First-principles data

r2SCAN gives manganese pyroarsenate (No. 162) a calculated min. direct gap of 1.64 eV.

r2SCAN gives OsRuSrO6 (No. 149) a calculated min. direct gap of 0.46 eV.

r²SCAN+U gives TiCr3La3BaO12 (No. 47) a calculated min. direct gap of 2.20 eV.

HSE06 gives LaKO2 (No. 166) a calculated min. direct gap of 5.22 eV.